First-principles data

1. hexagonal LiCu2Sn (space group P63/mmc): r²SCAN volumetric mass density 7.00 g/cm³, formation energy with respect to competing phases 15 meV/atom, cohesion energy 3.34 eV per atom, Fermi-level density of states 0.21 per eV per atom
2. P42/mnm CoF2(101) on P-3m1 Mg3Sb2(10-11): r²SCAN+rVV10 interface separation energy 0.957 J/m², shortest film–substrate distance 1.97 angstrom, interface dipole 0.808 eV